First-principles data

Task: estimate the DFT-r2SCAN result for a neutral In vacancy in Mn2InN [R-3m] (In-rich).
Answer: formation energy 0.55 eV

Task: estimate the r2SCAN+rVV10 result for a neutral I monovacancy (V_I) in CsBa2BiI2 [P-3m1] (μ_I at the I-rich limit).
Answer: formation energy 3.78 eV

Q: What does r2SCAN+rVV10 give for a neutral As monovacancy (V_As) in RhAsSe [R3] (μ_As at the As-rich limit)?
A: The formation energy is 2.43 eV.

Task: estimate the DFT-r2SCAN result for a neutral O vacancy in CuMo2SbO8 [C2/c] (O-rich).
Answer: formation energy 3.78 eV

Task: estimate the r2SCAN+rVV10 result for a neutral O vacancy in Fe2(SO4)3 [R-3] (O-rich).
Answer: formation energy 2.81 eV

Q: What does r2SCAN+rVV10 give for a neutral Pt vacancy in Pt3SnBi2 [P63/mmc] (Pt-rich)?
A: The formation energy is 0.52 eV.

Q: What does DFT-r2SCAN give for a neutral Se monovacancy (V_Se) in Ba3Ge4Se [I4/mcm] (μ_Se at the Se-rich limit)?
A: The formation energy is 4.52 eV.

Task: estimate the DFT-r2SCAN result for a neutral O monovacancy (V_O) in Ag2Co2O7 [Fd-3m] (μ_O at the O-rich limit).
Answer: formation energy 0.18 eV

Task: estimate the r2SCAN+U result for a neutral O monovacancy (V_O) in NiTeO3 [P6_3] (μ_O at the O-rich limit).
Answer: formation energy 3.54 eV

Task: estimate the r2SCAN+U result for a neutral Sn monovacancy (V_Sn) in Na9Ni5Sn5O19 [P1] (μ_Sn at the Sn-rich limit).
Answer: formation energy 1.48 eV

Task: estimate the DFT-r2SCAN result for a neutral S monovacancy (V_S) in KBa4AuS4 [I4/mmm] (μ_S at the S-rich limit).
Answer: formation energy 4.72 eV

Task: estimate the DFT-r2SCAN result for a neutral O vacancy in PbZrO4 [Cmmm] (O-rich).
Answer: formation energy 2.66 eV

Task: estimate the DFT-r2SCAN result for a neutral Ga vacancy in K3Ga3As4O12 [I-43d] (Ga-rich).
Answer: formation energy 7.93 eV

Q: What does r2SCAN+rVV10 give for a neutral Te monovacancy (V_Te) in LiY2AgTe4 [P3m1] (μ_Te at the Te-rich limit)?
A: The formation energy is 2.00 eV.

Q: What does r2SCAN+D4 give for a neutral Se vacancy in GaHfSe3 [R-3] (Se-rich)?
A: The formation energy is 2.61 eV.

Task: estimate the r2SCAN+rVV10 result for a neutral Br monovacancy (V_Br) in Li4Sr2SbTe2Br [P3m1] (μ_Br at the Br-rich limit).
Answer: formation energy 4.12 eV